Simulation summary

DFT (r2SCAN) gives Mg6Pd2Cu (P-3m1) a formation enthalpy of -0.34 eV per atom. hybrid DFT (HSE06) predicts that TaRuRhGa intermetallic (I4̄m2) (remark: doubtful: it includes the strain energy of another functional's geometry) has a formation enthalpy of -0.80 eV per atom.